Crystal & System & Method & Remark & Result \\
\hline
O interstitial in amorphous Ga-Zn-O (Ga:Zn = 1:5) & peroxide site, bond lengths at q = 0: O(1)–Ga 1.94 Å, O(1)–Zn 2.05 and 2.23 Å, O(2)–Zn 1.97 and 2.14 Å & HISS & a learned potential made the glass; not checked against measurements, and a related check on crystals missed; a single hole may be bound too weakly; one site in one model; a lower form of another sort isn't counted & E$_{CBM}$ - E(0/-1) 1.23 eV; E$_{CBM}$ - E(-1/-2) 1.64 eV; E(0/-1) - E$_{VBM}$ 2.17 eV; E(-1/-2) - E$_{VBM}$ 1.75 eV \\
C_Se substitutional impurity in free-standing monolayer SnSe with a puckered honeycomb lattice & - & dielectric-dependent range-separated hybrid r²SCAN & one charge is never the lowest in HSE06 (negative U); an unsure charge correction; such values missed their lab check & E(-1/-2) - E$_{VBM}$ 1.24 eV; E$_{CBM}$ - E(-1/-2) 0.95 eV; position of the -1/-2 defect transition level relative to E$_{vac}$ -3.84 eV \\